Calculated properties

- ZrSi2O6 [C222], at 1.5 GPa: PET-OMAD-S (machine-learned potential) volume 16.9 Å³ per atom
- CaMgSc4Se8 [F-43m]: DFT-PBEsol volume 25.5 Å³ per atom
- Ta2IrCo5 [Amm2]: DFT-PBEsol volume 12.2 Å³ per atom
- ordered In0.75Al0.25N [R3m]: DFT-PBE volume 14.6 Å³ per atom